Simulation summary

1. Ga3Al4P7 (R3), neutral P-on-Al antisite (site 2 of 2), 28-atom cell, from the pure elements: DFT-r2SCAN defect formation energy 3.60 eV
2. W3MoS6Te2 (P-6m2), neutral S vacancy (V_S) (site 3 of 3), 36-atom supercell, referenced to the pure elements: PET-MAD-S 1.6 (machine-learned potential) (remark: doubtful: it includes the strain energy of another functional's geometry) defect formation energy 2.96 eV
3. Al5As3Sb2 (R3m), neutral As antisite on the Al site (As_Al) (site 5 of 5), 40-atom supercell, referenced to the pure elements: optB88-vdW (remark: doubtful: it includes the strain energy of another functional's geometry) defect formation energy 2.21 eV
4. Pt4InP (P4/mmm), neutral In vacancy (V_In), 24-atom supercell, referenced to the pure elements: DFT (LDA) (remark: doubtful: it includes the strain energy of another functional's geometry) defect formation energy 4.23 eV
5. rhodium trifluoride (Fd-3m), neutral F vacancy (V_F), 32-atom host supercell, F-rich regime: DFT-r2SCAN defect formation energy 4.31 eV
6. Ba3Ti2S7 (I4/mmm), neutral Ba vacancy (V_Ba) (12-fold site), 24-atom supercell, referenced to the pure elements: WC (remark: doubtful: it includes the strain energy of another functional's geometry) defect formation energy 7.32 eV
7. Ca2SnS4 (Pbam), neutral Sn vacancy (V_Sn), 28-atom supercell, referenced to the pure elements: DFT (LDA) (remark: doubtful: it includes the strain energy of another functional's geometry) defect formation energy 6.33 eV
8. BaAl2Sn2 (P4/nmm), neutral Ba vacancy (V_Ba), 30-atom supercell, referenced to the pure elements: N12 (remark: doubtful: it includes the strain energy of another functional's geometry) defect formation energy 2.98 eV
9. WPd12In3 (P4/mmm), neutral Pd vacancy (V_Pd) (site 4 of 5), 32-atom supercell, referenced to the pure elements: DFT-r2SCAN defect formation energy 1.82 eV
10. Mg4CdZnSe6 (P2/m), neutral Cd vacancy (V_Cd), 48-atom supercell, referenced to the pure elements: r²SCAN+D3(BJ)+SOC (remark: doubtful: it includes the strain energy of another functional's geometry) defect formation energy 3.04 eV
11. Mg2ZnGa9 (P4/mmm), neutral native Mg interstitial (Mg_i), 24-atom supercell, referenced to the pure elements: DFT-PBEsol (remark: doubtful) defect formation energy 0.08 eV
12. AgCu8In3 (P3m1), neutral Cu vacancy (V_Cu) (site 2 of 4), 36-atom supercell, referenced to the pure elements: r²SCAN+D4 (remark: doubtful: it includes the strain energy of another functional's geometry) defect formation energy 0.70 eV
13. La2Ir3NiP4 (P-4m2), neutral Ir vacancy (V_Ir) (5-fold site), 40-atom supercell, referenced to the pure elements: r²SCAN+SOC defect formation energy 1.88 eV
14. NbWS2Te2, neutral S antisite on the Te site (S_Te) (next to 2 Nb and 1 W) in a sheet, 36-atom supercell, referenced to the pure elements: PET-OMat-S (machine-learned potential) defect formation energy -0.95 eV
15. SrRh2B2N (I4/mmm), neutral B antisite on the N site (B_N), 30-atom supercell, referenced to the pure elements: PET-OMAD-S (machine-learned potential) defect formation energy 3.55 eV
16. Cd3ZnS2Se2 (Cmm2), neutral Zn antisite on the Cd site (Zn_Cd) (site 1 of 2), 32-atom supercell, referenced to the pure elements: DFT-PBEsol defect formation energy -0.20 eV
17. V3Mo5N8 (P-3m1), neutral vanadium antisite on the Mo site (site 2 of 3), 32-atom supercell, referenced to the pure elements: PET-OMat-S (machine-learned potential) defect formation energy -1.21 eV
18. In2S2Se, neutral Se vacancy (V_Se) in a sheet, 35-atom supercell, referenced to the pure elements: DFT-HSE06 (remark: doubtful: it includes the strain energy of another functional's geometry) defect formation energy 1.80 eV
19. Au2Ag (I4/mmm), neutral O interstitial defect (O_i), 27-atom host supercell, Ag-rich regime: DFT-r2SCAN (remark: doubtful) defect formation energy 0.78 eV
20. TlCoB2O6 (R-3), neutral O vacancy (V_O), 30-atom supercell, referenced to the pure elements: DFT-r2SCAN defect formation energy 4.04 eV
21. Ru2Cu7Al3 (P3m1), neutral Cu vacancy (next to 4 Al, 7 Cu and 3 Ru), 36-atom cell, from the pure elements: r²SCAN+SOC defect formation energy 0.45 eV
22. V3Te2 (I4/mmm), neutral V vacancy (9-fold site), 25-atom cell, Te-rich: HSE06+D3(BJ) (remark: doubtful: it includes the strain energy of another functional's geometry) defect formation energy 1.81 eV
23. ScIr2In (P4/mmm), neutral Ir vacancy, 32-atom cell, from the pure elements: DFT-HSE06 (remark: doubtful: it includes the strain energy of another functional's geometry) defect formation energy 1.71 eV
24. Cs2NaAlF6 (Fm-3m), neutral Na antisite on the Al site (Na_Al), 40-atom supercell, referenced to the pure elements: SevenNet-0 (machine-learned potential) defect formation energy 8.50 eV